Simulation summary

BaSr2S3 in Immm, O substituting for S (site 1 of 2), 1 in 15 by r²SCAN => lattice parameter a 4.330 Å, lattice parameter b 6.103 Å, unit-cell parameter c 13.03 Å, average bond length at the dopant site (6 nearest neighbors) 2.894 Å, relative change in mean atomic volume -2.663 %
SrLaCoH$_{6}$ in #216 by PET-OMat-S (machine-learned potential) => Hill-averaged shear modulus G$_{H}$ 32.31 GPa, Hill Young's modulus E$_{H}$ 82.55 GPa, C11 116.4 GPa, C12 34.48 GPa, C44 27.56 GPa, ν (Hill average) 0.277
IrCo$_{2}$Al$_{3}$ in #123 by BEEF-vdW => mean density of states in a window of roughly ±0.4 eV centred on E$_{F}$ 0.363 states/eV per atom, spin polarization near the Fermi level 16.04 %, highest spin magnetic moment among all atomic sites 0.204 μB
BaMg$_{6}$Ag$_{4}$ in #187, neutral antisite Ag on the Mg sublattice (12-fold site), 33-atom cell, μ$_{i}$ = μ$_{i}$(pure element) by r²SCAN => defect formation energy 0.15 eV